[HSE06] Ga6P5Sb [No. 8]: volume = 21.7 Å3/atom
[PBEsol+D3(BJ)] CdHg2S2Se(010) slab [No. 36], 10.9 Å thick film: valence band maximum below the vacuum level = 5.44 eV
[r2SCAN] ordered In0.875Ga0.125Te [No. 5], neutral interstitial Ga (Ga_i), 32-atom supercell, referenced to the pure elements (remark: doubtful: it includes the strain energy of another functional's geometry): E_f = 2.02 eV
[PET-MAD-S 1.6 (machine-learned potential)] Ti3B3N [No. 63]: formation enthalpy = -1.33 eV atom⁻¹
[optB88-vdW] Al5Si [No. 157], substitutional Ga on the Si site (Ga_Si), substituted fraction x = 1/12: density of states within about 0.4 eV of the Fermi energy = 0.433 states/eV per atom
[PET-OMat-S (machine-learned potential)] Mn2SCl2 [C2/m], neutral Cl-on-S antisite, 30-atom cell, from the pure elements (remark: doubtful: it includes the strain energy of another functional's geometry): E_f = -0.14 eV
[PBEsol+DMFT] CoTl2GeO6 [R3], Pb substituting for Tl (site 2 of 2), 1 in 8: largest long-lived d-shell local moment in the paramagnetic state = 2.838 Bohr magnetons, maximum instantaneous local moment of a d shell = 2.872 Bohr magnetons
[r²SCAN+rVV10] AlSBr [No. 12], neutral S-on-Br antisite (S_Br), simulation box of 36 atoms: computed widest band gap in the vicinity of the Fermi level = 3.421 eV, computed electronic gap between occupied and empty levels = 0.000 eV
[optPBE-vdW] 6R-TaSe2, substitutional Pd on the Ta site (Pd_Ta) (site 2 of 2), substituted fraction x = 1/8: density of states within about 0.4 eV of the Fermi energy = 0.394 states/eV per atom
[HSE06] SrZnF4(001) slab [No. 88], 5.8 Å thick film: valence band maximum below the vacuum level = 9.55 eV
[PET-OMat-S (machine-learned potential)] V12GeAs3 [No. 202]: incompressibility = 167 GPa
[r²SCAN+rVV10+SOC] Ta10Ge7(11-20) slab [No. 162], 7.7 Å thick film: electron work function = 4.27 eV
[HSE06] ZrS2 [No. 12], substitutional Se on the S site (Se_S) (site 2 of 3), 4.17% Se substitution: lattice parameter a = 18.80 angstrom, b-axis lattice constant = 3.708 angstrom, lattice parameter c = 6.018 angstrom, average distance from the dopant site to its 3 nearest neighbors = 2.673 angstrom, change in cell volume per atom = 0.347 %
[HSE06] ZrMoN2 [No. 148], substitutional Sc on the Zr site (Sc_Zr) (site 2 of 2), substituted fraction x = 1/12: ΔE_sub = -0.11 eV
[r2SCAN] LaYSbO2 [I4mm], (100) surface, 7.8 Å film (remark: doubtful): electron work function = 3.19 eV
[HISS] Sc3Pt2Ga3, thin film exposing the (10-10) face, approximately 12 Å thick, indexed in the unit cell of the ordered structure: density of states within about 0.2 eV of the Fermi energy = 0.414 states/eV per atom
[PET-MAD-S 1.6 (machine-learned potential)] Cd2Hg8Se3STe6 [Pm]: shear modulus (VRH average) = 12.25 GPa, Hill-averaged Young's modulus = 33.42 GPa, frequency of the highest optical mode at Γ in the computed cell = 224.3 cm^-1, excess enthalpy over a mechanical mixture of R3m CdHg4Se2Te3 and R3m CdHg4S2Te3 = 0.483 meV atom⁻¹, Hill-averaged Poisson ratio = 0.364, isotropic aggregate V_P = 2.809 km s⁻¹
[HSE06] AgAuN2O6 [P2]: calculated density = 4.804 g/cm^3, mean distance to the closest neighbouring atom = 1.459 angstrom, lattice parameter a = 4.177 angstrom, b-axis lattice constant = 4.965 angstrom, lattice parameter c = 7.174 angstrom, conventional unit cell angle β = 94.79 deg
[r2SCAN] NbPtGe [No. 187], neutral Pt-on-Ge antisite (Pt_Ge), 36-atom supercell, referenced to the pure elements: E_f = -1.00 eV
[r2SCAN] AuCu6Sn5 [No. 187], neutral vacancy on the Cu sublattice (V_Cu) (site 2 of 3), 36-atom supercell, referenced to the pure elements: E_f = 0.51 eV
[HSE06] ZrTi2C3 [I4/mmm], (100) surface, 9.4 Å film: electron work function = 3.45 eV
[HSE06] Ba2SrNBi [No. 10], substitutional Sn on the Bi site (Sn_Bi), substituted fraction x = 1/6: computed widest band gap in the vicinity of the Fermi level = 0.228 eV, computed electronic gap between occupied and empty levels = 0.000 eV
[HSE06] MoBrCl3 [C2/m] (remark: doubtful: it includes the strain energy of another functional's geometry): formation enthalpy = -0.83 eV atom⁻¹
[rev-vdW-DF2] ordered Rb0.5K0.5C(010) slab [No. 62], 14.3 Å thick film (remark: doubtful: it includes the strain energy of another functional's geometry): γ_surf = 0.33 J m⁻²